formula & system & method & remark & ΔE relative to the polar Pca2_1 film [meV per formula unit] \\
\hline
antipolar Pbca phase of Hf$_{0.5}$Zr$_{0.5}$O$_{2}$ with Al substituted on 6.25% of the cation sites and 1.56% of the O sites vacant for charge compensation & clamped to the polar phase's (001) plane at +1% biaxial strain, in its own lowest orientation, one quasi-random Hf15Zr15Al2O63 cell & HSE06 on r²SCAN+rVV10 geometries & not checked against measurements & 10.4 \\